DFT results

crystal, space group, system, functional, ionization potential [eV], observed
trigonal tellurium, -, "(0001) slab, 6.0 Å thick layer", DFT-r2SCAN, 5.90, Te (P3121): ionisation energy = 4.9 eV (sum of gap and electron affinity)
alpha-stannous sulfide, -, "(010) slab, 4.0 Å thick layer", PBE+rVV10L, 5.06, "SnS (Pnma): ionisation energy = 4.71 eV (single crystal, 300 K, XPS)"
tetragonal Al₂BaTe₄, No. 97, "(100) slab, 12.7 Å thick layer", rev-vdW-DF2, 5.45, -
trigonal GeSi₂, No. 156, "(112̄0) slab, slab thickness 7.8 Å, H-passivated", DFT-r2SCAN, 4.77, -
tetragonal GaIn₂P₃, No. 119, "(100) slab, 4.0 Å thick layer", WC, 5.23, -
CdTe, -, "(110) film, about 9 Å thick, with Se for the outermost Te", PBEsol+D3(BJ), 5.51, -
trigonal trimagnesium dibismuthide, -, "(112̄0) slab, 9.4 Å thick layer", DFT-PBE, 4.10, -
orthorhombic Ga₃P₂As, No. 44, "(010) slab, 17.8 Å thick layer", HSE06@PBE, 5.51, -